First-principles data

ωB97M-V//ωB97X-D3(BJ) predicts that the gas-phase dissociation ZnEtCl → ZnEt + Cl (remark: not checked against measurements) has a dissociation energy at 0 K of 4.66 eV.